Computed values

r²SCAN run on NaTi₂O₄ (sodium titanium oxide) in P1 finished: ρ = 3.52 g/cc, formation energy ΔEcp relative to the most competing phases = 47 meV atom⁻¹, cohesion energy = 6.10 eV atom⁻¹
r²SCAN run on BaPa₂O₆ (barium protactinium oxide) in P6̄2m finished: ρ = 9.49 g/cc, cohesion energy = 6.92 eV atom⁻¹